Calculated properties

[rev-vdW-DF2] reaction Ir(EtCp)(cod)* → Ir(cod)* + (EtCp)* on Ir(111) precovered with 5.6 CO per nm², 1.61 nm² cell, cod: 1,5-cyclooctadiene (remark: the barrier may be too high, as the path starts above the reactants' lowest state; DFT didn't follow the whole path): r(Ir···C) of the scissile bond in the transition structure = 2.39 Å, ν‡ (magnitude of the imaginary frequency, fixed slab) = 93 cm-1, transition-state net Bader charge of the adsorbate = 0.51 e, ZPE difference between transition state and initial state = -0.07 eV
[ωB97M-V/SMD//B3LYP-D4] Al–N bond cleavage in AlF2(H2O)-NHAl(OH)2(H2O) (a cluster model of AlN) by OH⁻ in aqueous solution, hydrolysis reaction, 3 additional explicit waters, etchant concentration 1 mol/L (remark: this method missed its lab check; includes the metal's uptake of water; the metal may hold too few waters; forms with a further bridge, which can be much lower, were left out): electronic energy ΔE of the prereaction complex referenced to the free reactants = -149.0 kJ/mol, TS electronic energy relative to free reactants (Al-N bond breaking) = -95.6 kJ/mol, ΔEel(separated reactants → product complex) = -179.4 kJ/mol
[RPBE on r²SCAN geometries] tantalum silicide TaSi2 (space group No. 180), interstitial tin diffusion (remark: not checked against measurements): energy barrier for migration parallel to [001] = 2.19 eV, upper bound on the migration barrier for three-dimensional diffusion = 2.60 eV, transition-state solution energy of Sn, highest saddle, vs. elemental bulk Sn = 7.73 eV
[r2SCAN] amorphous 1:4:1 indium-gallium-zinc oxide, O atom (bonded to 2 Ga and 1 Zn; 3.10 Å from the defect) at an O vacancy (charge 0; the missing O was bonded to 3 Ga; nearest metals Ga at 1.5 Å, Ga at 1.6 Å, Ga at 2.6 Å, Ga at 3.5 Å and Zn at 3.5 Å) (remark: not checked against measurements; a learned potential made the glass; with the core hole its sign may differ): initial-state chemical shift of the O 1s binding energy from its mean in the defect-free film = -0.69 eV, initial-state chemical shift of the O 1s XPS binding energy from the same atom's defect-free value = -0.57 eV
[HSE06 on r²SCAN geometries] amorphous In-Ga oxide (In:Ga = 1:5), Ga atom (bonded to 5 O; 3.91 Å from the defect) at an O vacancy with one H 2.8 Å away (charge -1; as H on metal; the missing O was bonded to 3 Ga; the metals nearest to the vacant site are Ga at 1.5 Å, Ga at 1.7 Å, Ga at 2.2 Å, Ga at 3.2 Å and Ga at 3.3 Å) (remark: such values missed their lab check; a learned potential made the glass; metals trap two of the electrons, and in HSE06 such forms are almost never as stable as charge +1): C_Q (e²qQ/h) of ⁷¹Ga = 9.2 MHz
[TASK on r²SCAN geometries] Tl-doped Si3Ge (P-4m2, 1.04% of Si sites substituted, 3.8×10²⁰ cm⁻³), ordered alloy, neutral dopant supercell, mm2 site bonded to 2 Si and 2 Ge, cell not relaxed after doping (undoped r2SCAN lattice), no spin-orbit (remark: the same calculation in HSE06 missed its lab check; another form is close in energy, and other methods may prefer it): rigid-band optical effective mass of the undoped host along the c axis at the same hole density = 0.293 mₑ, rigid-band in-plane (⊥ c) optical effective mass of the undoped host at the same hole density = 0.296 mₑ
[LAK on r²SCAN geometries] amorphous 1:3:6 indium-gallium-zinc oxide, O atom (bonded to 1 Ga and 2 Zn at 1.83 to 1.98 Å), melt-quench model no. 5, without defects (remark: such values missed their lab check; a learned potential made the glass; the sign means little, as η is near 1): ¹⁷O NMR quadrupolar coupling parameter C_Q = 4.64 MHz
[HSE06 ΔSCF on r²SCAN+rVV10 geometries] (101)-oriented α-cristobalite SiO2 with surface concentrations of 2.4 × 10¹⁴ OSi(CH3)3/cm² and 2.4 × 10¹⁴ OH/cm², C atom (in a molecule with no bond to the surface; bonded to 3 H and C) of intact adsorbed EtCOOH, adsorption density 0.61 nm⁻² (remark: its lab check passed, but had no case like this; one of several forms of this termination; at best metastable, as a reacted form is lower): BE(C 1s) relative to E_vac of the surface prior to adsorption (single-line experimental calibration) = 290.04 eV
[LDA] bilayer of GaSe-type Ga2SSe (S-Ga-Ga-Se from the bottom) on PtSe2 midway between AbC AbbA and AbC BccB stacking, sites labeled bottom to top, uppercase for anions and lowercase for cations, strained to the same lattice parameter (remark: not checked against measurements): energy relative to AbC AbbA stacking = 26.07 meV per unit cell, d_int (distance between the layers' facing atomic planes) = 3.073 Å, potential step (top vacuum minus bottom vacuum) = 329.2 mV
[DD-PBE0 on HSE06 geometries] HfO2 (space group Pca21), Mg on Hf's site next to a vacancy of O, charge -1, spin 1/2, on the O site with 3 Hf at a mean 2.10 Å, about C1 symmetry, nucleus: Hf with 6 O at 2.02 to 2.20 Å, with the most spin (remark: the electron may be partly the host's own): spin density integrated over the atom's Voronoi cell = 0.250 electrons
[DD-PBE0 on HSE06 geometries] HfSiO4 (space group No. 141), hydrogen–lanthanum complex (H_i–La_Hf), charge +2, spin 1, about C1 symmetry, nucleus: H with 1 O at 0.99 Å and 1 La at 2.65 Å, part of the defect, 6.68 Å from the atom with the most spin (remark: the defect's images may have set the spin's place): isotropic hyperfine constant a of the ¹H nucleus = -0.02 MHz, ¹H anisotropic hyperfine constant b (A∥ = a + 2b) = 0.17 MHz, spin density integrated over the atom's Voronoi cell = 0.000 electrons
[RPBE//rev-vdW-DF2] the reaction Ni(iPr-amd)2* → Ni(iPr-amd)* + iPr-amd* on Al/Ni-terminated NiAl(110) precovered with 8.5 H per nm², 1.64 nm² cell, iPr-amd: N,N'-diisopropylacetamidinate (remark: the barrier may be far too high, as the path may not begin at the reactant's lowest pose; the surface itself rearranges; any barrier to entering the layer is left out; DFT didn't follow the whole path): apparent activation barrier, referenced to the gas-phase reactant = 2.01 eV